At the SevenNet-l3i5+D3(BJ) (machine-learned potential) level, the CdMgSSe (11-20) surface (space group R3m) (6.3 Å film) shows an E_surf of 0.64 J/m^2.
At the SevenNet-l3i5 (machine-learned potential) level, PdNiGe2 (space group Pmc21) shows a formation energy from the elements of -0.39 eV per atom.
According to SevenNet-l3i5 (machine-learned potential), TiSiO4 (space group Pmc21) has a formation energy from the elements of -2.90 eV per atom.
According to PBE, the (110) surface plane of niobium monophosphide (NbP) (space group I41md) (8.2 Å film) has a work function φ of 3.93 eV.
At the r2SCAN level, a neutral Rh-on-Pb antisite (8-fold site) in Rh3Pb2Se2 (space group R-3m) (28-atom cell, from the pure elements) shows a formation energy of 2.62 eV.
At the SCAN level, neutral interstitial hydrogen (H_i) in Ga6P5As (space group P3m1) (48-atom cell) (remark: doubtful: the moment doesn't fit the electron count, so bands are partly filled on this k-mesh) shows a total spin magnetic moment of the cell of 0.555 μ_B and a maximum spin magnetic moment on a single atom of 0.083 μ_B.
According to PBEsol, Zr6CoInSb (space group P-62m) has a density of 7.536 g/cm3, a mean nearest-neighbor separation of 2.789 Å, a lattice constant a of 7.897 Å, a unit-cell edge length c of 6.877 Å and an average distance d_avg from In to the 9 nearest atoms of 3.004 Å.
According to PBEsol, the CaMn2Ge2 (100) surface (space group I4/mmm) (5.9 Å film) has a magnetic moment per atom of 1.02 μB per atom.
At the GFN1-xTB (tight binding) level, Co3NiSi4 (space group R3) shows a mean atomic volume of 11.7 Å3/atom.
At the optB86b-vdW level, a free-standing 2D crystal of Ga2TeSe (space group P-3m1) (2 layers) shows an electron effective mass m* of 0.13 m_e.
At the PBEsol level, HfZrTi2O8 (space group Pm) shows a maximum zone-centre phonon frequency ω_max of the modelled cell of 722.6 cm-1.
At the PBEsol level, the Ta2NbC3 (10-10) surface (space group P-3m1) (10.9 Å film) shows an E_surf of 3.66 J/m^2.
At the PBE level, Hf3ZrN4 (space group Pm-3m) shows a mean atomic volume of 11.8 Å3/atom.
According to PBEsol, the Al5As4Sb (11-20) surface (space group R3m) (6.1 Å film) has an ionisation energy of 5.15 eV.
At the PBEsol level, a neutral selenium-on-sulfur antisite defect (SeS) (site 1 of 3) in Hg8S3Se3Te2 (space group P3m1) (48-atom cell) shows a calculated occupied-unoccupied gap of 0.000 eV.
According to PBE, GeSi7 (space group C2/m) (remark: doubtful: it includes the strain energy of another functional's geometry) has a formation energy from the elements of 0.02 eV per atom.
According to PBEsol, neutral interstitial fluorine (F_i) in InScZnO4 (space group R3m) (28-atom cell, from the pure elements) has a formation energy of -0.88 eV.
According to rSCAN, mercury at the gallium position (HgGa) (next to 1 As and 3 P) in Ga4P2AsSb (space group P3m1) (25% Hg) has a calculated occupied-unoccupied gap of 0.000 eV.
According to r2SCAN+rVV10, P substituting for Se in Sn3SeTe2 (space group P-3m1) (under -0.75% of biaxial strain in the (0001) plane ({111} on the underlying cubic axes), 1 in 4) (remark: doubtful: it includes the strain energy of another functional's geometry) has a substitution energy E_sub of 0.92 eV.
At the MACE-MPA-0+D3(BJ) (machine-learned potential) level, ZrTiSi2N4O2 (space group P1) shows a bulk modulus B of 94 GPa.
At the PBE level, the Ca2AgZn (010) surface (space group Amm2) (6.1 Å film) shows a work function φ of 2.33 eV.
According to PET-MAD-S 1.6 (machine-learned potential), GaInS3 (space group R-3) has a second-order elastic constant C44 of 19.49 GPa, a maximum zone-centre phonon frequency ω_max of the modelled cell of 363.9 cm-1, a Poisson's ratio (Voigt–Reuss–Hill average) of 0.359, a longitudinal sound speed in the polycrystalline material of 5.192 km s⁻¹, a transverse wave speed cT in a polycrystalline solid of 2.436 km s⁻¹ and an elastic-constant Debye temperature TD of 300.0 K.
According to SevenNet-l3i5+D3(BJ) (machine-learned potential), In6Se5S (space group Cm) has a mean atomic volume of 25.7 Å3/atom.
According to rVV10, WMo3S8 (space group P-6m2) has a lattice constant a of 3.215 Å and a unit-cell edge length c of 24.88 Å.
According to PBEsol, mercury at the gallium position (HgGa) in InGaN2 (space group P3m1) (1 in 9) has a lattice constant a of 3.381 Å, a unit-cell edge length c of 5.522 Å, an average distance from the impurity site to the 4 nearest atoms of 2.282 Å and a relative change in volume per atom of 2.037 %.
According to PBE+D3(BJ), a free-standing 2D crystal of Ga6Te5Se (remark: doubtful) has an ionisation energy of 5.33 eV.
According to PBEsol, Hf3CN2 (space group Immm) has a mean atomic volume of 11.6 Å3/atom.
According to PBEsol, LiGdSe2 (space group R-3m) has a lattice constant a of 4.055 Å, a unit-cell edge length c of 19.10 Å, a density of 5.899 g/cm3, a mean nearest-neighbor separation of 2.819 Å and a min. internuclear distance of 2.807 Å.
According to PBE, a slab cut parallel to the (110) plane of columbium (Nb) (about 12 Å thick, with Fe for the outermost Nb) has a calculated VBM–CBM gap of 0.00 eV.
At the AM05 level, the HfTiSi4 (010) surface (space group Amm2) (7.2 Å film) (remark: doubtful: it includes the strain energy of another functional's geometry) shows an E_surf of 2.24 J/m^2.
At the LAK level, CuAgIn2S4 (space group Ama2) (remark: doubtful: it includes the strain energy of another functional's geometry) shows an AgInS2–CuInS2 mixing energy (Ama2 endmembers as reference) of 15.12 meV atom⁻¹.
According to PBEsol, the WMo (100) surface (space group Cmmm) (6.3 Å film) has a density of states within about 0.2 eV of the Fermi energy of 1.255 states/eV per atom.